tetragonal PdNi₄ (space group No. 87)
functional: EAM (force field)
B_0: 164 GPa

trigonal ZrSi₃S₈ (space group No. 164)
functional: LDA
B_0: 46 GPa

GdScO3 (space group P21/m)
functional: rigid-ion Morse (force field)
B_0: 84 GPa

monoclinic Si₅C₃Sn₂ (space group No. 8)
functional: MACE-MPA-0 (machine-learned potential)
B_0: 108 GPa